First-principles data

rock salt strontium selenide, +2% biaxial strain in the (001) plane by WC -> hole mass (harmonic mean over directions) 0.411 m_e